PBEsol on HSE06 geometries predicts that an aluminum vacancy defect in α-Al<sub>2</sub>O<sub>3</sub> (charge +3, spin 2, about C1 symmetry, nucleus: O with 4 Al at 1.88 to 2.03 Å, 2.47 Å from the atom with the most spin) (remark: a lower, rearranged state exists; the state is in doubt; the ground state is unsure) has a ¹⁷O Fermi contact term of -3.60 MHz, a ¹⁷O anisotropic hfi parameter (A∥ − a)/2 of -7.42 MHz, a nuclear quadrupole coupling constant of ¹⁷O of -1.45 MHz and a site spin magnetisation (Voronoi-cell integration) of 0.183 electrons. r2SCAN meta-GGA predicts that an O atom (bonded to 1 Ga and 3 Zn; 3.25 Å from the defect) at interstitial H (charge +1; as a hydroxyl; nearest metals Ga at 2.4 Å, Zn at 2.5 Å, Zn at 2.6 Å, Ga at 2.8 Å and Zn at 3.1 Å) in amorphous Ga-Zn oxide (Ga:Zn = 1:2) (remark: such values missed their lab check; a learned potential made the glass) has a ¹⁷O quadrupolar coupling constant C_Q of 2.43 MHz and an EFG asymmetry parameter η of 0.86. r2SCAN meta-GGA predicts that tetragonal IrO<sub>2</sub> (P4<sub>2</sub>/mnm) (rutile-type structure, in tension along [100], other stresses relaxed) (remark: run without spin, though a magnetic state lies lower at the highest stress) has a true stress σ at a tensile strain of 15% of 24.7 GPa, a true stress σ at a tensile strain of 17.5% of 30.4 GPa, a true stress σ at a tensile strain of 20% of 36.5 GPa, a true stress σ at a tensile strain of 22.5% of 42.1 GPa, a true stress σ at a tensile strain of 25% of 47.4 GPa and a true stress σ at a tensile strain of 27.5% of 51.3 GPa. optB88-vdW//rev-vdW-DF2 predicts that H atom transfer from adsorbed CH<sub>3</sub>C(CH<sub>2</sub>)NH<sub>2</sub> to the Si-terminated NiSi<sub>2</sub>(111) surface, leaving CH<sub>2</sub>C(CH<sub>2</sub>)NH<sub>2</sub>* (remark: the same calculation in rev-vdW-DF2 missed its lab check) has a forward activation barrier from the adsorbed reactant of 0.58 eV and a transition-state energy relative to the gas-phase reactant of -0.57 eV. LAK on r²SCAN geometries predicts that a Zn atom (neighbours O at 1.87, 1.91 and 1.97 Å; nearest metal Ga at 3.05 Å; 2.57 Å from the defect) at an O vacancy (charge +1; the missing O was bonded to 2 Ga and 1 Zn; nearest metals Ga at 1.9 Å, Zn at 2.6 Å, Ga at 2.9 Å, Zn at 3.1 Å and Zn at 3.2 Å) in amorphous mixed oxide of indium, gallium and zinc in the atomic proportions 1:1:2 (remark: not checked against measurements; a learned potential made the glass; the isotropic part lacks core polarization; this form is never the stable one in HSE06) has a ⁶⁷Zn isotropic hf coupling of 9.5 MHz, a ⁶⁷Zn hyperfine principal value (smallest in magnitude) of 6.0 MHz, a principal ⁶⁷Zn HFCC (middle in magnitude) of 8.0 MHz and a principal value of A(⁶⁷Zn) with the largest magnitude of 14.6 MHz. r²SCAN+rVV10 on rescaled rev-vdW-DF2 geometries predicts that Zn substituting for one Co atom at a depth of 0.1 Å in Co/Si-terminated CoSi(100) (remark: the same calculation in rev-vdW-DF2 missed its lab check on pure metals; the slab may have a lower magnetic state) has a solute segregation energy (zero at the corresponding site 4.3 Å deep, negative where this site is more stable) of -1.64 eV. ωB97M(2)//PBE0-D3(BJ) gives gaseous TaCl3 (remark: a ground state's spin is unsure) an E(S = 1) − E(S = 0) of 6.4 kJ/mol. r2SCAN meta-GGA predicts that silicon replacing hafnium adjacent to silicon replacing hafnium in orthorhombic HfO<sub>2</sub> (Pca2<sub>1</sub>) (charge 0, C1 symmetry, atom: the defect's Si with the longer distance to its nearest O, with 5 O as neighbours) has a largest eigenvalue of the on-site force-constant matrix (all other atoms held fixed) of 27.3 eV/Å², a middle eigenvalue of the on-site force-constant matrix with all other atoms held fixed of 22.9 eV/Å² and a smallest eigenvalue of the on-site force-constant matrix with all other atoms held fixed of 18.4 eV/Å². dielectric-dependent range-separated hybrid r²SCAN predicts that Ge-for-Sn substitution in a freestanding 1T-phase SnS<sub>2</sub> monolayer (remark: depends on the cell's size; such values missed their lab check) has a transition level ε(0/-1) measured from the VBM of 3.19 eV, a transition level ε(0/-1) measured down from the CBM of 0.39 eV and a vacuum-referenced (0/-1) charge transition level of -4.84 eV. r²SCAN-D4//ωB97X-D3(BJ) gives dissociative electron attachment to gas-phase AsO<sub>2</sub>I yielding I⁻ and AsO<sub>2</sub> (remark: not checked against measurements) a 0 K thermochemical limit for the reaction of -1.46 eV. ωB97X-D3(BJ) gives the reactant complex of the gas-phase ligand exchange InF3 + Si2H6 → InHF2 + SiH3SiH2F (singlet) a separation of the silicon and fluorine atoms between which the reaction forms a bond of 2.96 Å and a Si-F MBO (bond formed on reaction) of 0.04. PBEsol on r²SCAN geometries predicts that substitutional W on the Ni site in amorphous Ni<sub>60</sub>Nb<sub>40</sub> (avg. over sites) (remark: the same calculation in r2SCAN missed its lab check; a learned potential made the glass; only 1 site gave a value; sites were chosen for an easy hop of the host's atom) has an excess activation energy of vacancy-mediated hopping over Ni's own (hop barrier difference less vacancy binding) of -0.03 eV. PBE0-D3(BJ)//ωB97X-D3(BJ) predicts that the gas-phase dissociation Ru(CO)2(CNMe) → Ru(CO)2 + CNMe (CNMe: methyl isocyanide) (remark: not checked against measurements) has an energy required to break the bond at T = 0 K of 1.96 eV. ωB97M-V//ωB97X-D3(BJ) gives the gas-phase dissociative ionization e⁻ + HfMe(OMe) → HfMe⁺ + OCH3 + 2 e⁻ (remark: not checked against measurements; spin-contaminated) a 0 K thermochemical limit for the reaction of 11.48 eV. DD-PBE0 predicts that N-doped amorphous In-Ga-O (one N_O, In:Ga = 2:1) (O site originally coordinated by Ga (1.90 Å) and two In (2.03 and 2.18 Å)) (remark: a learned potential made the glass; not checked against measurements, and a related check on crystals missed; one site in one model) has a transition level ε(+1/-1) measured down from the CBM of 0.43 eV and a transition level ε(+1/-1) measured from the VBM of 2.74 eV. LAK on r²SCAN geometries predicts that a Ga atom (bonded to 4 O; 3.29 Å from the defect) at interstitial H (charge -1; as a hydroxyl; nearest metals Ga at 2.6 Å, Ga at 2.6 Å, Ga at 2.8 Å, Ga at 2.9 Å and Ga at 3.1 Å) in amorphous form of Ga<sub>2</sub>O<sub>3</sub> (remark: such values missed their lab check; a learned potential made the glass; metals trap two of the electrons, and in HSE06 such forms are almost never as stable as charge +1; includes a lasting rearrangement of the glass) has a ⁷¹Ga C_Q of 17.4 MHz. r²SCAN + T-matrix gives substitutional magnesium in c-Si (defect charge of -2) (remark: not checked against measurements) a ν<sub>res</sub> for phonon scattering of 3.1 THz. optB88-vdW//r²SCAN+rVV10 gives the reaction Ru(tmm)(CO)3 → Ru(tmm)(CO)2* + CO* (Ru(tmm)(CO)3 = tricarbonyl(trimethylenemethane)ruthenium) at a full inhibitor layer of pivalic acid (bound by tBuCOOH → C5H9O2* + ½ H2; 3.4 per nm²) on clean Cu(111) surface (1.48 nm² periodic slab model) (remark: not checked against measurements; the inhibitors move aside, over an unknown barrier) a ΔE<sub>r</sub> for forming the adsorbed products from the non-interacting reactants of 1.14 eV. CCSD(T)//ωB97X-D3(BJ) predicts that the gas-phase bond fission of CF<sub>3</sub>CHO yielding CF<sub>3</sub>CO + H (parent molecule: trifluoroacetaldehyde) (remark: not checked against measurements) has an energy required to break the bond at T = 0 K of 3.92 eV. r²SCAN + SOC + Boltzmann transport with a constant relaxation time gives orthorhombic Au<sub>2</sub>Ca (Imma) (r2SCAN-optimized geometry with lattice parameters a < b < c) (remark: the same calculation in r2SCAN missed its lab check on Hall coefficients for a constant mean free path) a 295 K ordinary Hall coeff. (low field, B along a, − for electrons, + for holes) of -4.17 ×10⁻¹⁰ m³/C, a 295 K ordinary Hall coeff. (low field, B along b, − for electrons, + for holes) of -1.23 ×10⁻¹⁰ m³/C, a low-field ordinary R<sub>H</sub> (295 K, H ∥ c) of -2.18 ×10⁻¹⁰ m³/C and a direction-averaged ordinary low-field Hall coefficient R<sub>H</sub> at 295 K (negative for electrons) of -2.53 ×10⁻¹⁰ m³/C. r²SCAN+rVV10 on r²SCAN geometries predicts that an excess Li atom dissolved in P-doped SiO2 glass with P:Si of 1:8 (E<sub>F</sub> at midgap) (remark: not checked against measurements; the glass is a bond-switching model) has a thermodynamically stable charge state of 1 e. ωB97M-V//ωB97X-D3(BJ) gives the B + H⁺ dissociation channel of gas-phase BH⁺ (remark: not checked against measurements) a ΔE<sub>diss</sub>(0 K) of 7.25 eV. ωB97M-V//ωB97X-D3(BJ) gives the gas-phase dissociation BMe2I⁻ → BMe2⁻ + I (remark: not checked against measurements; the ion is at best metastable) a ΔE<sub>diss</sub>(0 K) of 3.58 eV. RPBE//rev-vdW-DF2 predicts that cyclo[CH(SiI<sub>3</sub>)CHCHCHCH](ads) → cyclo[CH(SiI<sub>2</sub>)CHCHCHCH](ads) + I(ads) over Si-terminated CoSi<sub>2</sub> (111) has a transition-state energy relative to the gas-phase reactant of 1.18 eV. DFT (PBEsol) gives interstitial Zr in β-Si3N4 (P63/m) (in the lowest form on its migration path) (remark: the supercell may bias an open shell's anisotropy; not checked against measurements) a minimum eigenvalue of the elastic dipole tensor P(q = +2), electron chemical potential at the VBM (positive for a defect that expands the host) of 4.7 eV, an elastic dipole tensor, middle principal component, q = +2, E<sub>F</sub> at VBM, positive if the defect expands the lattice of 8.3 eV and a largest elastic dipole eigenvalue at charge +2, Fermi energy at the valence-band maximum (positive if the lattice expands) of 8.3 eV. r²SCAN with semicore states predicts that an O atom (bonded to 3 In at 2.04 to 2.18 Å) in amorphous form of In<sub>2</sub>O<sub>3</sub> (defect-free quenched configuration #1) (remark: such values missed their lab check; a learned potential made the glass) has a ¹⁷O quadrupolar coupling constant C_Q of 3.43 MHz. r²SCAN+rVV10 predicts that the reaction OH* + BuCCH → C6H9* + H2O (BuCCH = 1-hexyne) on methylated a-SiO<sub>2</sub> slab modeling SiOCH, bearing 2.8 Si-CH<sub>3</sub> groups and 1.4 OH groups per nm² (1.45 nm² periodic slab model) (remark: one patch of a glass that a learned potential made; the slab may have a lower form) has a d<sub>TS</sub>(H–O) of the bond formed in the reaction of 1.38 Å, a d<sub>TS</sub>(Si–C) of the bond formed in the reaction of 2.09 Å, a C–H separation at the saddle point for the bond that breaks of 1.23 Å, a Si–O separation at the saddle point for the bond that breaks of 1.79 Å and a lower bound for the imaginary normal-mode frequency of the first-order saddle point of 598 cm⁻¹. DFT (PBEsol) predicts that Ca-doped polar orthorhombic Hf<sub>0.5</sub>Zr<sub>0.5</sub>O<sub>2</sub> (Pca2₁) with Ca on 3.12% of cation sites and charge-compensating vacancies on 1.56% of O sites (zero stress, single Zr<sub>16</sub>Hf<sub>15</sub>CaO<sub>63</sub> SQS, homogeneous polarization switching via the tetragonal phase) (remark: the same calculation in r2SCAN+rVV10 missed its lab check; real films switch at far lower fields) has an E<sub>c</sub> (intrinsic, max. path slope, forward) of 9.9 MV/cm and an intrinsic coercive field from the maximum slope of the switching path, backward of 8.8 MV/cm. r²SCAN+rVV10 gives a free-standing ZrO<sub>2</sub> slab (parent phase: monoclinic P21/c, orientation: (100), cation layers: 6) (NH substituted for O on both faces, 1 per face per 28 Å² cell) (remark: not checked against measurements) an interlayer relaxation between cation layers 1 and 2 relative to the bulk (numbered from the surface, averaged over both faces) of -5.3 %, an interlayer relaxation between cation layers 2 and 3 relative to the bulk (numbered from the surface, averaged over both faces) of -0.3 % and an interlayer relaxation between cation layers 3 and 4 relative to the bulk (numbered from the surface, averaged over both faces) of -0.3 %. r²SCAN ΔSCF gives the metal atom (of those within 4 Å) whose 1s level changes most at interstitial H (charge +1) in amorphous In-Ga-Zn oxide (In:Ga:Zn = 3:1:1) (remark: not checked against measurements; a learned potential made the glass; without the cell's charged background, about 0.2 eV higher per unit of positive charge; some sites include a lasting rearrangement of the glass) an In 3d XPS binding-energy shift from the element's average in the defect-free film (mean over 11 In-occupied sites) of 0.26 eV, a minimum In 3d core-level binding-energy shift over 11 In sites (relative to the In mean in the defect-free film) of 0.06 eV, an In 3d BE shift vs. the defect-free film's In mean (highest of 11 sites occupied by In) of 0.54 eV, a ΔE<sub>B</sub>(In 3d) relative to the In average in the defect-free film (mean of the 4 sites coordinated to 5 O) of 0.38 eV and a ΔE<sub>B</sub>(In 3d) relative to the In average in the defect-free film (mean of the 6 sites coordinated to 6 O) of 0.17 eV. rev-vdW-DF2 predicts that the C<sub>2</sub>H<sub>2</sub>* → CHC* + H* step on the Ni-terminated δ-Ni<sub>2</sub>Si(100) slab (axes b < a < c) (remark: this method missed its lab check) has a forward activation barrier from the adsorbed reactant of 1.05 eV and a transition-state energy relative to the gas-phase reactant of -1.04 eV. HSE06 (relaxed in HSE06) gives N_O in amorphous In-Ga-Zn-O (In:Ga:Zn = 1:2:1) (O site with d(O–Ga) = 1.85 Å, d(O–Zn) = 1.94 Å, d(O–In) = 2.27 Å in the defect-free cell) (remark: a learned potential made the glass; not checked against measurements, and a related check on crystals missed; one site in one model) a transition level ε(+1/0) measured down from the CBM of 1.58 eV, a transition level ε(0/-1) measured down from the CBM of 0.64 eV, a transition level ε(+1/-1) measured from the VBM of 1.71 eV, a transition level ε(+1/0) measured from the VBM of 1.24 eV and a transition level ε(0/-1) measured from the VBM of 2.18 eV.